Computed values

r2SCAN+rVV10 gives the (110) surface of MgIn (P4/mmm) a surface energy σ of 0.8 J/m2.
HSE06+D3 predicts that AlSe (R3m, rhombohedral) has an E_f of -0.8 eV atom⁻¹.